compound & symmetry & theory & result \\
\hline
orthorhombic Ba$_2$ZnP$_2$ & Ibam & r²SCAN+rVV10 & ρ 4.73 g/cc; energy relative to competing phases -46 meV per atom; cohesive energy 3.76 eV per atom \\
monoclinic Ti$_4$NbTe$_8$ & Cm & r²SCAN+rVV10 & shear modulus μ 34 GPa; Young modulus 82 GPa \\
ZnC2O4 & P21/c & r²SCAN+rVV10 & magnetic moment per atom 0.00 Bohr magnetons per atom \\
nevskite (BiSe) & P-3m1 & HSE06 with spin-orbit coupling & HSE06 band gap reduction due to spin-orbit coupling 0.00 eV \\
CaGaGeH & P3m1 & DFT (r2SCAN) & B$_0$ 57 GPa \\
orthorhombic Mn$_2$FeGe$_3$ & P2$_1$2$_1$2$_1$ & DFT (r2SCAN) & maximum local magnetic moment 2.93 Bohr magnetons; spontaneous magnetization 1.04 T; modulus of the electron spin polarization P(E$_F$) 8 %; energy of the lowest non-ferromagnetic order relative to the ferromagnetic state 17 meV per magnetic atom \\
triclinic Ba$_2$P$_2$TeO$_9$ & P$\bar{1}$ & r²SCAN+rVV10 & V/N 15.1 Å3/atom \\
monoclinic MgPt$_2$Si$_2$(001) surface & C2/m & DFT (r2SCAN) & surface energy per unit area 1.01 J m-2 \\